With DFT-r2SCAN, we obtain for YScGa2N4 (yttrium scandium gallium nitride) (No. 123) (keeping the YScIn2N4 lattice) (remark: without LO-TO splitting) a highest Γ-point phonon frequency of 519 cm-1.
With rVV10, we obtain for ReWSe3Te (No. 156) (remark: without LO-TO splitting) a highest Γ-point phonon frequency of 282 cm-1.